At the HISS level, MnInF3 (space group Ama2) (remark: not the ground state) shows a largest spin moment on one atom of 4.305 μB.

At the r2SCAN+rVV10 level, a 2D slab of CrNbS5 (space group P2_1/m) (1 monolayer) shows a formation energy of -0.95 eV per atom.

According to PBEsol, a Ga_{Mg}^× center (13-fold site) in Sn3GaMg4 (space group P4/mmm) (32-atom supercell, referenced to the pure elements) has a formation energy of 0.36 eV.

At the HSEsol level, the (010) surface of CdZnO2 (space group Cmc21) (12.6 Å film) (remark: doubtful: this k-mesh is coarse for a metal) shows an ionization potential of 6.15 eV.

As measured, VYbO4 (I41/amd) has a = 7.034, c = 6.243 Å (tetragonal). At the PBEsol level, zircon-type VYbO4 shows a lattice constant a of 7.048 Å, a lattice constant c of 6.198 Å, a density of 6.213 g/cm³, a mean distance to the nearest neighbour of 1.798 Å and a shortest distance between two atoms of 1.706 Å.

According to r2SCAN+rVV10, TcSrO3 (110) (space group C2/m) (10.4 Å slab) has an electron affinity of 3.03 eV.

At the AM05 level, a C_{B} center in Zr2B (space group R-3m) (site fraction 1/8) shows a density of states within about 0.4 eV of the Fermi level of 0.706 states/eV per atom.

According to HISS, the (110) surface of Pd3NiCu2 (space group P4/mmm) (6.2 Å film) has a density of states within about 0.2 eV of the Fermi level of 0.180 states/eV per atom, a spin polarisation near the Fermi level of -9.97 % and a largest spin moment on one atom of 1.659 μB.